We ran r2SCAN on Cu at an Al site of the [1$\bar{1}$0] Σ9 (221) symmetric tilt grain boundary in NiAl with the CsCl structure (solute at the Al site with the most free volume, 1 atom per 0.74 nm²) (remark: not checked against measurements) and found that its E$_{seg}$ relative to a substitutional site in bulk NiAl (negative if bound) is 0.22 eV.